Simulation summary

r2SCAN+U gives Mn1 O2 Te1 (R-3m) a sizes of spin moments (with spin-orbit coupling, Mn) of 4.11 μB.